At the r²SCAN+rVV10 shifted to the HSE06 gap level, ZnN6O14 [Fdd2] shows a long-wavelength limit of the optical refractive index n<sub>∞</sub> of 1.79, a high-frequency dielectric constant of 3.20, a real part of the complex refractive index at 589 nm of 1.87, a long-wavelength Δn of 0.143, a birefringence at a wavelength of 589 nm of 0.193 and an Abbe no. of 11.

According to r²SCAN+U+rVV10 shifted to the HSE06 gap, ScInVCl<sub>6</sub> [P-31c] has a long-wavelength limit of the optical refractive index n<sub>∞</sub> of 1.89, a high-frequency dielectric constant of 3.56, a real part of the complex refractive index at 589 nm of 1.95, a long-wavelength Δn of 0.015, a birefringence at a wavelength of 589 nm of 0.017 and an Abbe no. of 16.

According to r²SCAN shifted to the HSE06 gap, grossite calcium dialuminate has a long-wavelength limit of the optical refractive index n<sub>∞</sub> of 1.60, a high-frequency dielectric constant of 2.57, a real part of the complex refractive index at 589 nm of 1.62, a long-wavelength Δn of 0.021, a birefringence at a wavelength of 589 nm of 0.022 and an Abbe no. of 65. When it is measured, the refractive index is 1.64 (single crystal, approximate, 0.4% Nd) and the size of the birefringence is 0.035 (monoclinic, single crystal, at 589 nm).

According to r²SCAN shifted to the HSE06 gap, GaNbF<sub>6</sub> [P312] has a long-wavelength limit of the optical refractive index n<sub>∞</sub> of 1.63, a high-frequency dielectric constant of 2.66, a real part of the complex refractive index at 589 nm of 1.67, a long-wavelength Δn of 0.028, a birefringence at a wavelength of 589 nm of 0.031 and an Abbe no. of 25.

According to r²SCAN+rVV10 shifted to the HSE06 gap, C10H12CdCl2CuN4O7 [P-1] has a long-wavelength limit of the optical refractive index n<sub>∞</sub> of 1.74, a high-frequency dielectric constant of 3.01, a real part of the complex refractive index at 589 nm of 1.78, a long-wavelength Δn of 0.296, a birefringence at a wavelength of 589 nm of 0.326 and an Abbe no. of 24.

At the r²SCAN+rVV10 shifted to the HSE06 gap level, KCeCl<sub>5</sub> [C2/c] shows a long-wavelength limit of the optical refractive index n<sub>∞</sub> of 1.82, a high-frequency dielectric constant of 3.33, a real part of the complex refractive index at 589 nm of 1.91, a long-wavelength Δn of 0.140, a birefringence at a wavelength of 589 nm of 0.178 and an Abbe no. of 9.5.

According to r²SCAN+rVV10 shifted to the HSE06 gap, HoIBr<sub>2</sub> [C2/m] has a long-wavelength limit of the optical refractive index n<sub>∞</sub> of 1.95, a high-frequency dielectric constant of 3.79, a real part of the complex refractive index at 589 nm of 2.00, a long-wavelength Δn of 0.065, a birefringence at a wavelength of 589 nm of 0.079 and an Abbe no. of 22.

At the r²SCAN shifted to the HSE06 gap level, CeYCu<sub>2</sub>O<sub>2</sub>Te<sub>2</sub> [P4mm] shows a long-wavelength limit of the optical refractive index n<sub>∞</sub> of 2.61, a high-frequency dielectric constant of 6.80, a real part of the complex refractive index at 589 nm of 2.77, a long-wavelength Δn of 0.053, a birefringence at a wavelength of 589 nm of 0.086 and an optical absorption edge at 1 μm⁻¹ (direct transitions only) of 2.66 eV.

According to r²SCAN shifted to the HSE06 gap, LaCrOS2 [Pnma] has a long-wavelength limit of the optical refractive index n<sub>∞</sub> of 2.68, a high-frequency dielectric constant of 7.20, a real part of the complex refractive index at 589 nm of 2.98, a long-wavelength Δn of 0.262, a birefringence at a wavelength of 589 nm of 0.475 and an optical absorption edge at 1 μm⁻¹ (direct transitions only) of 2.53 eV.

At the r²SCAN+rVV10 shifted to the HSE06 gap level, Tl<sub>2</sub>PuBrCl<sub>4</sub> [R-3m] shows a long-wavelength limit of the optical refractive index n<sub>∞</sub> of 1.92, a high-frequency dielectric constant of 3.69, a real part of the complex refractive index at 589 nm of 1.96, a long-wavelength Δn of 0.018, a birefringence at a wavelength of 589 nm of 0.019 and an Abbe no. of 30.

At the r²SCAN shifted to the HSE06 gap level, RbRhSe2 [R-3m] shows a long-wavelength limit of the optical refractive index n<sub>∞</sub> of 3.08, a high-frequency dielectric constant of 9.47, a real part of the complex refractive index at 589 nm of 4.19, a long-wavelength Δn of 0.656, a birefringence at a wavelength of 589 nm of 1.572 and an optical absorption edge at 1 μm⁻¹ (direct transitions only) of 1.88 eV.

According to r²SCAN+rVV10 shifted to the HSE06 gap, NH<sub>4</sub>C<sub>2</sub>HO<sub>4</sub> [P2<sub>1</sub>/c] has a long-wavelength limit of the optical refractive index n<sub>∞</sub> of 1.56, a high-frequency dielectric constant of 2.44, a real part of the complex refractive index at 589 nm of 1.58, a long-wavelength Δn of 0.279, a birefringence at a wavelength of 589 nm of 0.296 and an Abbe no. of 55.

At the r²SCAN+rVV10 shifted to the HSE06 gap level, C<sub>18</sub>H<sub>14</sub>F<sub>4</sub>I<sub>2</sub>N<sub>4</sub> [C2/m] shows a long-wavelength limit of the optical refractive index n<sub>∞</sub> of 1.83, a high-frequency dielectric constant of 3.36, a real part of the complex refractive index at 589 nm of 1.89, a long-wavelength Δn of 0.450, a birefringence at a wavelength of 589 nm of 0.508 and an Abbe no. of 21.

At the r²SCAN+rVV10 shifted to the HSE06 gap level, TlPb<sub>2</sub>InCl<sub>8</sub> [P2/m] shows a long-wavelength limit of the optical refractive index n<sub>∞</sub> of 1.96, a high-frequency dielectric constant of 3.85, a real part of the complex refractive index at 589 nm of 2.03, a long-wavelength Δn of 0.053, a birefringence at a wavelength of 589 nm of 0.056 and an Abbe no. of 20.

According to r²SCAN+rVV10 shifted to the HSE06 gap, Cs<sub>2</sub>NaAcI<sub>6</sub> [Fm-3m] has a long-wavelength limit of the optical refractive index n<sub>∞</sub> of 1.84, a high-frequency dielectric constant of 3.38, a real part of the complex refractive index at 589 nm of 1.89, an Abbe no. of 22, an optical absorption edge at 1 μm⁻¹ (direct transitions only) of 4.89 eV and a calculated absorption onset relative to the band gap of 0.24 eV.

At the r²SCAN shifted to the HSE06 gap level, Li<sub>3</sub>Mg<sub>2</sub>IrO<sub>6</sub> [C2/m] shows a long-wavelength limit of the optical refractive index n<sub>∞</sub> of 2.63, a high-frequency dielectric constant of 6.93, a long-wavelength Δn of 0.978, a birefringence at a wavelength of 589 nm of 2.661, an optical absorption edge at 1 μm⁻¹ (direct transitions only) of 1.60 eV and a calculated absorption onset relative to the band gap of 0.03 eV.

According to r²SCAN+rVV10 shifted to the HSE06 gap, PdC<sub>10</sub>N<sub>2</sub>H<sub>8</sub>I<sub>2</sub>Cl<sub>2</sub> [P-1] has a long-wavelength limit of the optical refractive index n<sub>∞</sub> of 1.93, a high-frequency dielectric constant of 3.71, a real part of the complex refractive index at 589 nm of 1.98, a long-wavelength Δn of 0.370, a birefringence at a wavelength of 589 nm of 0.409 and an Abbe no. of 24.

At the r²SCAN shifted to the HSE06 gap level, gamma-copper molybdate shows a long-wavelength limit of the optical refractive index n<sub>∞</sub> of 2.19, a high-frequency dielectric constant of 4.80, a real part of the complex refractive index at 589 nm of 2.27, a long-wavelength Δn of 0.235, a birefringence at a wavelength of 589 nm of 0.301 and an Abbe no. of 18.

According to r²SCAN+rVV10 shifted to the HSE06 gap, Ca<sub>3</sub>SbBr<sub>3</sub> [Pm-3m] has a long-wavelength limit of the optical refractive index n<sub>∞</sub> of 2.15, a high-frequency dielectric constant of 4.62, a real part of the complex refractive index at 589 nm of 2.35, an optical absorption edge at 1 μm⁻¹ (direct transitions only) of 2.46 eV, a calculated absorption onset relative to the band gap of 0.00 eV and an optical absorption edge at 10 μm⁻¹ (direct transitions only) of 2.86 eV.

At the r²SCAN shifted to the HSE06 gap level, Ga5As3S3 [Pmm2] shows a long-wavelength limit of the optical refractive index n<sub>∞</sub> of 2.78, a high-frequency dielectric constant of 7.74, a real part of the complex refractive index at 589 nm of 3.10, a long-wavelength Δn of 0.010, a birefringence at a wavelength of 589 nm of 0.034 and an optical absorption edge at 1 μm⁻¹ (direct transitions only) of 2.06 eV.

According to r²SCAN+rVV10 shifted to the HSE06 gap, COSCl2 [P21/c] has a long-wavelength limit of the optical refractive index n<sub>∞</sub> of 1.83, a high-frequency dielectric constant of 3.36, a real part of the complex refractive index at 589 nm of 1.87, a long-wavelength Δn of 0.475, a birefringence at a wavelength of 589 nm of 0.523 and an Abbe no. of 29.

According to r²SCAN+rVV10 shifted to the HSE06 gap, CsSrPrBr6 [P-31c] has a long-wavelength limit of the optical refractive index n<sub>∞</sub> of 1.70, a high-frequency dielectric constant of 2.89, a real part of the complex refractive index at 589 nm of 1.73, a long-wavelength Δn of 0.004, a birefringence at a wavelength of 589 nm of 0.004 and an Abbe no. of 31.

According to r²SCAN shifted to the HSE06 gap, LaAg3P2S8 [C2/c] has a long-wavelength limit of the optical refractive index n<sub>∞</sub> of 2.37, a high-frequency dielectric constant of 5.59, a real part of the complex refractive index at 589 nm of 2.49, a long-wavelength Δn of 0.053, a birefringence at a wavelength of 589 nm of 0.069 and an Abbe no. of 15.

According to r²SCAN shifted to the HSE06 gap, Ca<sub>4</sub>GeN<sub>4</sub> [P2<sub>1</sub>/c] has a long-wavelength limit of the optical refractive index n<sub>∞</sub> of 2.29, a high-frequency dielectric constant of 5.23, a real part of the complex refractive index at 589 nm of 2.43, a long-wavelength Δn of 0.079, a birefringence at a wavelength of 589 nm of 0.107 and an optical absorption edge at 1 μm⁻¹ (direct transitions only) of 2.55 eV.

At the r²SCAN+rVV10 shifted to the HSE06 gap level, C17H10F4N2 [P-1] shows a long-wavelength limit of the optical refractive index n<sub>∞</sub> of 1.94, a high-frequency dielectric constant of 3.76, a real part of the complex refractive index at 589 nm of 2.09, a long-wavelength Δn of 0.787, a birefringence at a wavelength of 589 nm of 1.032 and an optical absorption edge at 1 μm⁻¹ (direct transitions only) of 2.92 eV.

According to r²SCAN+rVV10 shifted to the HSE06 gap, CsHg2PuBr8 [P-1] has a long-wavelength limit of the optical refractive index n<sub>∞</sub> of 1.87, a high-frequency dielectric constant of 3.51, a real part of the complex refractive index at 589 nm of 1.92, a long-wavelength Δn of 0.147, a birefringence at a wavelength of 589 nm of 0.162 and an Abbe no. of 24.

At the r²SCAN shifted to the HSE06 gap level, Rb<sub>3</sub>TmNb<sub>2</sub>O<sub>8</sub> [P-3m1] shows a long-wavelength limit of the optical refractive index n<sub>∞</sub> of 1.78, a high-frequency dielectric constant of 3.17, a real part of the complex refractive index at 589 nm of 1.81, a long-wavelength Δn of 0.057, a birefringence at a wavelength of 589 nm of 0.061 and an Abbe no. of 41.

According to r²SCAN+rVV10 shifted to the HSE06 gap, C<sub>10</sub>H<sub>11</sub>NO<sub>2</sub>S [P-1] has a long-wavelength limit of the optical refractive index n<sub>∞</sub> of 1.87, a high-frequency dielectric constant of 3.48, a real part of the complex refractive index at 589 nm of 1.96, a long-wavelength Δn of 0.626, a birefringence at a wavelength of 589 nm of 0.804 and an optical absorption edge at 1 μm⁻¹ (direct transitions only) of 3.54 eV.

At the r²SCAN shifted to the HSE06 gap level, BaMn<sub>2</sub>As<sub>2</sub> (barium manganese arsenide) [I4/mmm] shows a long-wavelength limit of the optical refractive index n<sub>∞</sub> of 3.27, a high-frequency dielectric constant of 10.7, a real part of the complex refractive index at 589 nm of 3.80, a long-wavelength Δn of 0.047, a birefringence at a wavelength of 589 nm of 0.502 and an optical absorption edge at 1 μm⁻¹ (direct transitions only) of 1.33 eV.

According to r²SCAN+rVV10 shifted to the HSE06 gap, C<sub>11</sub>H<sub>12</sub>N<sub>4</sub> [P-1] has a long-wavelength limit of the optical refractive index n<sub>∞</sub> of 1.88, a high-frequency dielectric constant of 3.52, a real part of the complex refractive index at 589 nm of 1.99, a long-wavelength Δn of 0.641, a birefringence at a wavelength of 589 nm of 0.830 and an Abbe no. of 7.6.

At the r²SCAN shifted to the HSE06 gap level, Ba<sub>2</sub>MnSe<sub>2</sub>F<sub>2</sub> [P-4m2] shows a long-wavelength limit of the optical refractive index n<sub>∞</sub> of 2.09, a high-frequency dielectric constant of 4.38, a real part of the complex refractive index at 589 nm of 2.19, a long-wavelength Δn of 0.087, a birefringence at a wavelength of 589 nm of 0.121 and an Abbe no. of 14.

At the r²SCAN+U shifted to the HSE06 gap level, Mg<sub>2</sub>TaVO<sub>6</sub> [R3] shows a long-wavelength limit of the optical refractive index n<sub>∞</sub> of 2.00, a high-frequency dielectric constant of 3.99, a real part of the complex refractive index at 589 nm of 2.04, a long-wavelength Δn of 0.020, a birefringence at a wavelength of 589 nm of 0.020 and an Abbe no. of 29.